Simulation summary

We ran HSE06+D3(BJ) on a sheet of HfSeTe (space group Cm) (2 layers) and found that its calculated bandgap is 0.31 eV. When a neutral Y interstitial in Y₂Ge₃ (space group Immm) (25-atom supercell, Y-rich conditions) is calculated with PBEsol, the formation enthalpy is 1.50 eV. We ran r2SCAN+rVV10 on Al substituting for As in BaSbAs (space group P3m1) (1 in 9) (remark: doubtful: the cells may differ in a second way, such as a distortion that only some of them made, so their differences needn't come from the stated change) and found that its N(E) within ~0.4 eV of E_F is 0.396 states/eV per atom. When Sr₆Ga₉Al₁₃Zn₂ (space group C2) (intermediate pair) is calculated with PET-OMAD-S (machine-learned potential), the pair interaction energy (negative = attractive) is 0.005 eV. When YPd2Au8 (space group C2/m) is calculated with PBEsol, the formation enthalpy is -0.30 eV per atom. When an isolated sheet of ScSCl (space group Pmmn) (1-layer) is calculated with r2SCAN+D3(BJ), the electron affinity is 4.56 eV. We ran HSE06 on Cd5Zn2STe6 (space group P1) and found that its calculated largest eigenvalue gap in the neighborhood of the Fermi level is 1.562 eV and its calculated gap between the highest occupied and lowest unoccupied levels is 1.562 eV. When the (010) face of Al₄PAsSb₂ (space group Cm) (slab thickness = 8.3 Å) is calculated with PBEsol, the ionization potential is 5.19 eV.